Calculated properties

linear response in r2SCAN run on tetragonal Ga₂ZnTi (No. 123) finished: electron-phonon coupling λ = 0.18
linear response in r2SCAN run on hexagonal AlPtLu (No. 189) finished: electron-phonon coupling λ = 0.41
linear response in r2SCAN run on CaIn (Pm-3m), spin-orbit: if heavy finished: electron-phonon coupling λ = 0.56
linear response in r2SCAN run on rhombohedral HfScN₂ (No. 166) finished: electron-phonon coupling λ = 0.44
linear response in r2SCAN run on ScPt2Si (Cmcm) finished: electron-phonon coupling λ = 0.35
linear response in r2SCAN run on rhombohedral Sc₅Li₃S₈ (No. 166) finished: electron-phonon coupling λ = 0.23
linear response in r2SCAN run on BaAg3Al5 (Cmcm) finished: electron-phonon coupling λ = 0.48
linear response in PBEsol run on Ti4GeN2 (Cmcm) finished: electron-phonon coupling λ = 0.30